Simulation summary

Crystal	Case	Theory	Remark	lg of the uptake rate on surface-oxidised Mo relative to that on SiO₂, at 150 °C	lg of the uptake rate on surface-oxidised Mo relative to that on SiO₂, at 250 °C	lg of the uptake rate on surface-oxidised Mo relative to that on SiO₂, at 350 °C
a-MoO₃ (4.1 OH/nm², model of Mo native oxide) vs. a-SiO₂ (4.1 OH/nm²)	initial uptake of HfCl4 with no inhibitor, precursor partial pressure 10 Pa	transition-state theory on optB88-vdW//r2SCAN+rVV10 (no better than guessing on published processes)	r2SCAN+rVV10 missed its lab check on sticking probabilities; first steps on ideal surfaces, not a film's selectivity; one patch of a glass that a learned potential made; the slab has a lower form; this approach missed its lab check on selectivity	0.0	0.0	-0.1